Calculated properties

According to DFT (PBEsol), La2C3 (I-43d) has a density of electronic states g(E) within roughly 0.4 eV on either side of the Fermi level of 0.645 states/eV per atom.
According to DFT (PBEsol), Nb5TaN6 (Imm2, no. 44) (-2% uniaxial strain along [001]) has a density of electronic states g(E) within roughly 0.4 eV on either side of the Fermi level of 0.137 states/eV per atom, an elastic strain energy of 7.085 meV atom⁻¹ and a uniaxial tensile stress (negative in compression) of -10.64 GPa.
At the DFT-LDA level, Ru9MoNb2 (P4/mmm, no. 123) (-4.5% biaxial strain in the (110) plane) shows a density of electronic states g(E) within roughly 0.4 eV on either side of the Fermi level of 0.984 states/eV per atom.
At the PBE+D3(BJ) level, SnTe2 (Fd-3m, no. 227) shows a density of electronic states g(E) within roughly 0.4 eV on either side of the Fermi level of 0.648 states/eV per atom.
At the DFT (PBE) level, ordered Ta0.5Nb0.5O2 (P2_1/c, no. 14) (-1.5% biaxial strain in the (010) plane, other dimensions held) shows a density of electronic states g(E) within roughly 0.4 eV on either side of the Fermi level of 0.424 states/eV per atom, an elastic strain energy of 9.373 meV atom⁻¹ and an average in-plane stress (tensile positive) of -8.033 GPa.
At the GFN1-xTB (tight binding) level, ordered Si3.5Ge0.5C3 (R3m, no. 160) (at 2 GPa) shows a density of electronic states g(E) within roughly 0.4 eV on either side of the Fermi level of 0.203 states/eV per atom.
According to DFT (PBE), ordered Ta0.25Nb0.75O2 (Pmmm, no. 47) (-1% biaxial strain in the (010) plane) has a density of electronic states g(E) within roughly 0.4 eV on either side of the Fermi level of 0.444 states/eV per atom, an elastic strain energy of 4.558 meV atom⁻¹ and an average in-plane stress (tensile positive) of -5.938 GPa.
According to r2SCAN meta-GGA, Mo2W2TaC5 (P3m1, no. 156) (+4.5% shear strain between [0001] and [1-100]) has a density of electronic states g(E) within roughly 0.4 eV on either side of the Fermi level of 0.278 states/eV per atom, an elastic strain energy of 15.99 meV atom⁻¹ and a σ_shear of 10.60 GPa.
According to DFT (PBEsol), Ni8CoPt3 (Pmmm, no. 47) has a density of electronic states g(E) within roughly 0.4 eV on either side of the Fermi level of 1.435 states/eV per atom, a spin polarization near EF of -53.25 % and a largest single-site spin moment (m_max) of 1.804 μB.
According to DFT (PBEsol), Pt6ZrSi6 (P6/mmm, no. 191) (at 10 GPa) (remark: doubtful) has a density of electronic states g(E) within roughly 0.4 eV on either side of the Fermi level of 0.452 states/eV per atom.
At the r2SCAN meta-GGA level, Mn2PBr (Cm, no. 8) (-1% uniaxial strain along [100]) shows a density of electronic states g(E) within roughly 0.4 eV on either side of the Fermi level of 0.198 states/eV per atom and a largest single-site spin moment (m_max) of 3.971 μB.
According to DFT-LDA, CuInO (C2/m, no. 12) has a density of electronic states g(E) within roughly 0.4 eV on either side of the Fermi level of 0.228 states/eV per atom.
At the SCAN level, NbAlC2 (P3m1, no. 156) (on the lattice of AlVC2) shows a density of electronic states g(E) within roughly 0.4 eV on either side of the Fermi level of 0.159 states/eV per atom.
According to WC, ordered Ta0.5Nb0.5C (P3m1, no. 156) (on the lattice of TaNbN2) has a density of electronic states g(E) within roughly 0.4 eV on either side of the Fermi level of 0.658 states/eV per atom.
At the DFT (PBE) level, Hf2Sb (P4/nmm, no. 129) shows a density of electronic states g(E) within roughly 0.4 eV on either side of the Fermi level of 0.685 states/eV per atom.
At the r2SCAN meta-GGA level, TiAlNb5Ru7 (Amm2) (+3% uniaxial strain along [010]) (remark: doubtful: the average over energy may be far from the value at the Fermi level itself, and can even change the other way) shows a density of electronic states g(E) within roughly 0.4 eV on either side of the Fermi level of 0.715 states/eV per atom.